Simulation summary

According to HSE06, interstitial C (C<sub>i</sub>) in monoclinic Ga<sub>2</sub>O<sub>3</sub> (remark: a lower state may be missing; this method missed its lab check) has a lowest thermodynamically stable charge state of -2 e.
At the RPBE//rev-vdW-DF2 level, the elementary step SiCH3* + H* → CH4* + Si* on CoSi2(110) with mixed Co/Si termination (remark: not checked against measurements) shows an energy change of the surface reaction, each species adsorbed on its own of 0.43 eV.